DFT results

Task: estimate the r2SCAN+rVV10 result for monoclinic (P21/c) Hf0.5Zr0.5O2 with La on 12.5% of the cation sites, Ge on 6.25% of the cation sites and compensating vacancies on 3.12% of the O sites (stress-free, one quasi-random Hf13Zr13La4Ge2O62 cell) (remark: not checked against measurements).
Answer: one third of the trace of the optical dielectric tensor 4.68